Calculated properties

* the (30-34)[1-210] symmetric tilt grain boundary in hcp Re: RPBE (remark: not checked against measurements; the work of separation may be too high; may not be converged; may depend on the cell's size) ideal work of separation 5.15 J m⁻²